formula & system & method & maximum attractive force on the departing AlBr [eV/Å] & upward displacement of the AlBr at maximum restoring force [Å] & angle of departure from the surface normal as the recoiling AlBr comes clear [degrees] & in-plane translational energy of AlBr on leaving the surface [eV] & rotational and vibrational kinetic energy of AlBr on leaving the surface [eV] & kinetic energy in the slab upon escape of the AlBr species [eV] \\
\hline
(111)-oriented aluminum with 3.6 × 10¹⁴ bromine atoms/cm² added to its bare surface & recoil ejection of AlBr from the surface, outward normal recoil on the AlBr moiety as a whole, bridging ligands shared with neighbours included, surface coordination 9 Al-Al/1 Br-Al, Al 2.66 Å down from the highest atom, 0.83 nm² surface cell, 0 K, 3.212 eV, one trajectory & r2SCAN molecular dynamics & 1.38 & 1.96 & 23 & 0.02 & 0.13 & 0.31 \\